optB88-vdW gives ordered In0.4Ga0.2Al0.4N (space group I-4m2) a formation energy of -0.87 eV atom⁻¹.
GAM gives CdZn3Se3Te (space group Imm2) a formation energy of -0.47 eV atom⁻¹.
GGA-PBEsol gives FeNi5Al (space group P4/mmm) (remark: not the ground state) a formation energy of -0.02 eV atom⁻¹.
GAM predicts that ZnCdSn4O6 (space group Pm) (remark: doubtful: it includes the strain energy of another functional's geometry) has a formation energy of -1.04 eV atom⁻¹.
GGA-PBEsol gives Pb2TiSnO6 (space group Fm-3m) a formation energy of -1.89 eV atom⁻¹.
MS-B86bl gives ZrCoNi2Al4 (space group P4/mmm) a formation energy of -0.49 eV atom⁻¹.
PET-MAD-S 1.6 (machine-learned potential) predicts that ordered Sn0.75Ge0.25Te (space group R3m) has a formation energy of -0.21 eV atom⁻¹.
r²SCAN predicts that Mo3Cr2 (space group P4/mmm) has a formation energy of 0.18 eV atom⁻¹.
PBEsol+D3 gives C12H16CdN2Te8 (space group C2/m) (remark: doubtful: it includes the strain energy of another functional's geometry) a formation energy of 0.22 eV atom⁻¹.
r²SCAN predicts that NbVS5 (space group P4/nmm) has a formation energy of -0.68 eV atom⁻¹.
LAK predicts that Mo4Pd5Pt3 (space group C2) (remark: doubtful: it includes the strain energy of another functional's geometry) has a formation energy of -0.12 eV atom⁻¹.
rev-vdW-DF2 predicts that Ti2ZrSeTe5 (space group P3m1) has a formation energy of -0.84 eV atom⁻¹.
GGA-PBEsol gives HfZrVS6 (space group P3m1) (remark: doubtful: it includes the strain energy of another functional's geometry) a formation energy of -1.38 eV atom⁻¹.
GGA-PBEsol predicts that Y5Sc3Sb8 (space group R-3m) has a formation energy of -1.10 eV atom⁻¹.
LAK gives barium aluminum niobate (space group Fm-3m) (remark: doubtful: it includes the strain energy of another functional's geometry) a formation energy of -3.26 eV atom⁻¹.
SG4 gives W3TaS8 (space group P-6m2) (remark: doubtful: it includes the strain energy of another functional's geometry) a formation energy of -0.91 eV atom⁻¹.
optB88-vdW predicts that CaLu3Se4 (space group Cmmm) has a formation energy of -1.75 eV atom⁻¹.
DFT-LDA predicts that In3Ga5Sb5As3 (space group Pmm2) (remark: doubtful: it includes the strain energy of another functional's geometry) has a formation energy of -0.14 eV atom⁻¹.
GGA-PBEsol predicts that Co3Cu5 (space group Pmm2) has a formation energy of 0.09 eV atom⁻¹.
As measured, Sb2S3 (amorphous) has a formation enthalpy of -35.2 kcal/mol, or -0.305 eV/atom (298 K, orange form). MACE-MPA-0 (machine-learned potential) gives diantimony trisulfide (space group R-3c) (remark: doubtful: it relaxed to a cell whose proportions differ from the given one's by over 8%) a formation energy of -0.18 eV atom⁻¹.
r²SCAN gives Mn5Zn (space group Cmmm) (remark: doubtful: it includes the strain energy of another functional's geometry) a formation energy of 0.30 eV atom⁻¹.
GGA-PBEsol predicts that W2TiSiC4 (space group P3m1) has a formation energy of 0.22 eV atom⁻¹.
r²SCAN gives monoclinic cerium orthoniobate (remark: doubtful: it includes the strain energy of another functional's geometry) a formation energy of -3.40 eV atom⁻¹.
PBEsol+D3(BJ) predicts that CdHg2S2Se (space group Cmc21) (remark: doubtful: it includes the strain energy of another functional's geometry) has a formation energy of -0.33 eV atom⁻¹.